DFT results

Calculations on an O atom (bonded to 1 In, 1 Ga and 1 Zn at 1.81 to 2.16 Å) in low-density a-InGaZnO₄ model with ρ = 5.53 g·cm⁻³ (defect-free, quenched sample 7) with HSE06 on r2SCAN geometries (remark: such values missed their lab check; a learned potential made the glass) yield a nuclear quadrupole coupling constant C_Q of ¹⁷O of 5.65 MHz.